Nb2Ru6B (Fm-3m), (111) surface, 18.2 Å film
functional: DFT-PBEsol
E$_{vac}$ − E$_F$: 5.12 eV

Ge$_2$MnNiSr(100) surface (No. 119), 6.2 Å film
functional: DFT (r2SCAN)
remark: doubtful
E$_{vac}$ − E$_F$: 3.55 eV